Computed values

## Mo (space group Im-3m), Cl-F pair (Cl on Mo's site and F off-centre on a vacant Mo site), 108-site supercell
RPBE on rescaled r²SCAN geometries results
remark: not checked against measurements; may include binding to the vacancy beside F; the two sharing one site, which wasn't tried, may be lower; the interaction reaches far, so further shells and periodic images may matter; only an order of magnitude, with no vibrational entropy
log10 of the equilibrium association constant K = [XY]/([X][Y]) in dilute solution at 100 °C (pair and free-solute concentrations per host atom): 21.3
log10 of the equilibrium association constant K = [XY]/([X][Y]) in dilute solution at 400 °C (pair and free-solute concentrations per host atom): 11.8